DFT results

Q: What does DFT-r2SCAN give for tetragonal SnO2 (P42/mnm) with 6.25% of the Sn atoms replaced by Mo (1.7×10²¹ cm⁻³) (neutral dopants in a periodic supercell, undoped r2SCAN lattice parameters, without SOC) (remark: not checked against measurements; dopant states pin the Fermi level, so the carrier count is an estimate)?
A: The mean energy of the minority-spin Mo d level in the conduction band (above the valence band edge) is 3.96 eV, the bottom of the minority-spin Mo d level in the conduction band (above the valence band edge) is 3.53 eV, the top of the minority-spin Mo d level in the conduction band (above the valence band edge) is 4.74 eV, the filling of the minority-spin Mo d level in the conduction band is 0.0 % and the share on Mo of the minority-spin Mo d level in the conduction band is 68 %.